First-principles data

compound, case, theory, remark, NQCC C_Q for ¹⁷O [MHz]
InGaZnO4 quenched into the amorphous state at 3 K ps⁻¹, "O atom (bonded to 1 In, 1 Ga and 1 Zn; 3.76 Å from the defect) at an O vacancy (charge +2; the missing O was bonded to 2 In, 1 Ga and 1 Zn; nearest metals Zn at 2.0 Å, In at 2.4 Å, Ga at 2.6 Å, In at 2.8 Å and Zn at 3.2 Å)", LAK on r2SCAN geometries, "such values missed their lab check; a learned potential made the glass; the sign means little, as η is near 1", -3.28